Computed values

MoKCl4 [P-1, No. 2]; r²SCAN+rVV10; total magnetic moment per atom: 0.50 μB/atom
K2Mn(SO4)2·2H2O [P-1]; r²SCAN+U; total magnetic moment per atom: 0.00 μB/atom
CuNi2LiB2 [P21, No. 4]; r²SCAN; total magnetic moment per atom: 0.00 μB/atom
Pd3Cs2Se5 [R-3m, No. 166]; HSEsol; total magnetic moment per atom: 0.00 μB/atom
thallium(I) selenite [C2/m, No. 12]; r²SCAN+rVV10; total magnetic moment per atom: 0.00 μB/atom
Os2KO6 [Fd-3m, No. 227]; PBE; total magnetic moment per atom: 0.00 μB/atom
SnMnF6 [Fm-3m, No. 225]; r²SCAN+U; total magnetic moment per atom: 0.00 μB/atom
Sc2TiCo2 [I4/mmm]; PBE; total magnetic moment per atom: 0.00 μB/atom
cobalt monotelluride [P63/mmc, No. 194]; r²SCAN+rVV10; total magnetic moment per atom: 0.00 μB/atom
Ag4BaTeSe2 [R-3m, No. 166]; r²SCAN+rVV10; total magnetic moment per atom: 0.00 μB/atom
FeNi2SbO6 [R3, No. 146]; HSE06; total magnetic moment per atom: 0.50 μB/atom
TcMoLi2O6 [R3, No. 146]; r²SCAN+U; total magnetic moment per atom: 0.00 μB/atom
Fe9Co3O16 [P-4m2, No. 115]; r²SCAN+U; total magnetic moment per atom: 0.96 μB/atom
Rb2CuFeF6 [I4/mmm]; r²SCAN+U (remark: the magnetic order is undecided); total magnetic moment per atom: 0.00 μB/atom
Sn3Se4 [Cmc21, No. 36]; PBE; total magnetic moment per atom: 0.00 μB/atom
ScAuO2 [P63/mmc, No. 194]; r²SCAN+rVV10; total magnetic moment per atom: 0.00 μB/atom
Mn4NiMg3La8O24 [R-3, No. 148]; r²SCAN+rVV10; total magnetic moment per atom: 0.20 μB/atom
EuNi4Cu [P63/mmc]; r²SCAN; total magnetic moment per atom: 0.87 μB/atom
MoLi3Cl6 [P31m, No. 157]; r²SCAN+U+rVV10 (remark: the magnetic order is undecided); total magnetic moment per atom: 0.30 μB/atom
SnRbBr2F [Cm, No. 8]; HSE06; total magnetic moment per atom: 0.00 μB/atom
La2BeCrO6 [Fm-3m]; r²SCAN; total magnetic moment per atom: 0.00 μB/atom
Rb2CsAs [Fm-3m, No. 225]; r²SCAN+rVV10; total magnetic moment per atom: 0.00 μB/atom
Lu2SrBaO5 [Cmcm, No. 63]; r²SCAN; total magnetic moment per atom: 0.00 μB/atom
GdLuNi4 [F-43m]; r²SCAN; total magnetic moment per atom: 0.00 μB/atom
AlZnNaAs2 [P3m1, No. 156]; r²SCAN; total magnetic moment per atom: 0.00 μB/atom
Al3Ba4B3O13 [P-43n, No. 218]; r²SCAN; total magnetic moment per atom: 0.00 μB/atom
Ti2RaAs2O [P4/mmm, No. 123]; r²SCAN; total magnetic moment per atom: 0.00 μB/atom
Cu2BaSe2 [I4/mmm, No. 139]; HSE06; total magnetic moment per atom: 0.00 μB/atom
magnesium disulfate [C2, No. 5]; PBE; total magnetic moment per atom: 0.00 μB/atom
BeLi2B2O5 [C2221, No. 20]; r²SCAN; total magnetic moment per atom: 0.00 μB/atom
ScCaCs2I6 [P-6m2, No. 187]; r²SCAN+rVV10; total magnetic moment per atom: 0.00 μB/atom
Ni5I2O12 [P1]; r²SCAN+rVV10; total magnetic moment per atom: 0.32 μB/atom